* Cd2Mg2SeTe3 [P3m1]: DFT-LDA conduction-band effective mass 0.10 mₑ